We ran r²SCAN on Ti$_{5}$AuSn$_{3}$ (space group Ima2, no. 46) and found that its density of states at the Fermi level is 0.68 per eV per atom.
When CaHfNi2Al4 (space group Amm2) is calculated with r²SCAN, the density of states at the Fermi level is 0.45 per eV per atom.
We ran r²SCAN+rVV10 on Rb$_{3}$InNp$_{3}$S$_{8}$ (space group R$\bar{3}$m, no. 166) and found that its density of states at the Fermi level is 0.21 per eV per atom.
When Y3Ru2Zn9 (space group Immm) is calculated with r²SCAN, the density of states at the Fermi level is 0.61 per eV per atom.
When infinite-layer barium cuprate is calculated with r²SCAN, the density of states at the Fermi level is 0.088 per eV per atom.
When Heusler LuPd2In (space group Fm-3m) is calculated with r²SCAN, the density of states at the Fermi level is 0.43 per eV per atom.
We ran r²SCAN on Y$_{2}$AgAl$_{3}$ (space group Fmmm, no. 69) and found that its density of states at the Fermi level is 0.57 per eV per atom.
When Ba2Zn4Ge3Si (space group P-4m2) is calculated with r²SCAN, the density of states at the Fermi level is 0.27 per eV per atom.
When YPd$_{2}$Si$_{2}$ (space group I4/mmm, no. 139) is calculated with r²SCAN, the density of states at the Fermi level is 0.42 per eV per atom.
When BaAg$_{2}$In$_{3}$ (space group C2/m, no. 12) is calculated with r²SCAN, the density of states at the Fermi level is 0.37 per eV per atom.
We ran r²SCAN on FeNiRh$_{4}$ (space group Pmmm, no. 47) and found that its density of states at the Fermi level is 1.18 per eV per atom.
When RbZn$_{2}$F$_{6}$ (space group P$\bar{3}$1m, no. 162) is calculated with r²SCAN, the density of states at the Fermi level is 0.44 per eV per atom.